With r2SCAN+rVV10, we obtain for Hg3Te2S [Cmc21] a partial DOS of Hg 5d states at E$_F$ per eV and Hg atom of 0.001, a partial DOS of Te 5s states at E$_F$ per eV and Te atom of 0.00, a partial DOS of Te 5p states at E$_F$ per eV and Te atom of 0.007 and a partial DOS of S 3p states at E$_F$ per eV and S atom of 0.005. Calculations on AlIr$_2$TiSr [I$\bar{4}$m2, no. 119] with DFT-r2SCAN yield a partial DOS of Sr 4d states at E$_F$ per eV and Sr atom of 0.33, a partial DOS of Ti 3d states at E$_F$ per eV and Ti atom of 0.81, a partial DOS of Ir 5d states at E$_F$ per eV and Ir atom of 0.24 and a partial DOS of Al 3p states at E$_F$ per eV and Al atom of 0.26. Calculations on Ba2CaAg3Sb4 [P-4m2] with r2SCAN+rVV10 yield a partial DOS of Ba 5d states at E$_F$ per eV and Ba atom of 0.071, a partial DOS of Ca 3d states at E$_F$ per eV and Ca atom of 0.023, a partial DOS of Ag 4d states at E$_F$ per eV and Ag atom of 0.032, a partial DOS of Sb 5s states at E$_F$ per eV and Sb atom of 0.020 and a partial DOS of Sb 5p states at E$_F$ per eV and Sb atom of 0.19. Calculations on IrY$_6$Sb$_2$ [P$\bar{6}$2m, no. 189] with r2SCAN+rVV10 yield a partial DOS of Y 4d states at E$_F$ per eV and Y atom of 0.51, a partial DOS of Ir 5d states at E$_F$ per eV and Ir atom of 0.17, a partial DOS of Sb 5s states at E$_F$ per eV and Sb atom of 0.009 and a partial DOS of Sb 5p states at E$_F$ per eV and Sb atom of 0.066. With DFT-r2SCAN, we obtain for RuMoV$_6$ [Amm2, no. 38] a partial DOS of V 3d states at E$_F$ per eV and V atom of 1.08, a partial DOS of Mo 4d states at E$_F$ per eV and Mo atom of 0.46 and a partial DOS of Ru 4d states at E$_F$ per eV and Ru atom of 0.30. With DFT-r2SCAN, we obtain for La3Ga5Al6 [Pmmn] a partial DOS of La 5d states at E$_F$ per eV and La atom of 0.41, a partial DOS of La 4f states at E$_F$ per eV and La atom of 0.11, a partial DOS of Ga 4s states at E$_F$ per eV and Ga atom of 0.040, a partial DOS of Ga 4p states at E$_F$ per eV and Ga atom of 0.24 and a partial DOS of Al 3p states at E$_F$ per eV and Al atom of 0.14. With DFT-r2SCAN, we obtain for Zn$_4$Pd$_2$Zr$_3$ [Cccm, no. 66] a partial DOS of Zr 4d states at E$_F$ per eV and Zr atom of 0.88, a partial DOS of Pd 4d states at E$_F$ per eV and Pd atom of 0.17 and a partial DOS of Zn 3d states at E$_F$ per eV and Zn atom of 0.011. With DFT-r2SCAN, we obtain for tetragonal Nb2WMn [No. 123] a partial DOS of Nb 4d states at E$_F$ per eV and Nb atom of 0.42, a partial DOS of W 5d states at E$_F$ per eV and W atom of 0.34 and a partial DOS of Mn 3d states at E$_F$ per eV and Mn atom of 0.50.